{"formula": "Cd2Si2Bi3Sb", "sg": "#5", "xc": "DFT-r2SCAN", "shear modulus (Hill average) [GPa]": 19.53, "Young's modulus (Hill average) [GPa]": 50.82, "Poisson's ratio (Hill average)": 0.301, "longitudinal speed of sound in a polycrystal [km/s]": 3.244, "transverse speed of sound in a polycrystal [km/s]": 1.729, "elastic Debye temperature [K]": 179.8}
{"formula": "ordered Ba0.125Sr0.875Sn2", "sg": "#6", "xc": "PET-OMat-S (machine-learned potential)", "shear modulus (Hill average) [GPa]": 8.86, "Young's modulus (Hill average) [GPa]": 23.51, "Poisson's ratio (Hill average)": 0.326, "longitudinal speed of sound in a polycrystal [km/s]": 2.530, "transverse speed of sound in a polycrystal [km/s]": 1.285, "elastic Debye temperature [K]": 132.1}
{"formula": "ordered NbMo2.5W0.5", "sg": "#139", "xc": "PET-MAD-S 1.6 (machine-learned potential)", "shear modulus (Hill average) [GPa]": 85.80, "Young's modulus (Hill average) [GPa]": 220.7, "highest zone-centre vibration of the computed cell [cm⁻¹]": 234.5, "energy of mixing from NbW3 and NbMo3 in the P4/mmm structure [meV/atom]": -14.37, "Poisson's ratio (Hill average)": 0.286, "longitudinal speed of sound in a polycrystal [km/s]": 5.134}
{"formula": "Ba2Ca2GaSn", "sg": "#2", "xc": "PET-OMAD-S (machine-learned potential)", "shear modulus (Hill average) [GPa]": 13.68, "Young's modulus (Hill average) [GPa]": 33.81, "highest zone-centre vibration of the computed cell [cm⁻¹]": 168.5, "energy of mixing from BaCaGa and BaCaSn in the C2/m structure [meV/atom]": -3.009, "Poisson's ratio (Hill average)": 0.236, "longitudinal speed of sound in a polycrystal [km/s]": 3.066}
{"formula": "YSc5Al4", "sg": "#123", "xc": "PET-OMat-S (machine-learned potential)", "shear modulus (Hill average) [GPa]": 34.38, "Young's modulus (Hill average) [GPa]": 87.56, "elastic constant C11 [GPa]": 84.37, "elastic constant C12 [GPa]": 49.79, "elastic constant C13 [GPa]": 59.03, "elastic constant C33 [GPa]": 75.12}
{"formula": "ordered Sn0.5Si2.5C", "sg": "#38", "xc": "PET-OMAD-S (machine-learned potential)", "shear modulus (Hill average) [GPa]": 39.68, "Young's modulus (Hill average) [GPa]": 105.7, "Poisson's ratio (Hill average)": 0.331, "Vickers hardness (empirical estimate) [GPa]": 5.992, "longitudinal speed of sound in a polycrystal [km/s]": 6.499, "transverse speed of sound in a polycrystal [km/s]": 3.264}
{"formula": "Ti2Ru3Sn", "sg": "#164", "xc": "DFT-PBEsol", "shear modulus (Hill average) [GPa]": 120.0, "Young's modulus (Hill average) [GPa]": 306.6, "elastic constant C11 [GPa]": 385.9, "elastic constant C12 [GPa]": 156.7, "elastic constant C13 [GPa]": 151.3}
{"formula": "ZrZnCoAl", "sg": "#216", "xc": "DFT-PBEsol", "shear modulus (Hill average) [GPa]": 50.17, "Young's modulus (Hill average) [GPa]": 135.4, "elastic constant C11 [GPa]": 189.1, "elastic constant C12 [GPa]": 129.3, "elastic constant C44 [GPa]": 70.98, "Poisson's ratio (Hill average)": 0.349}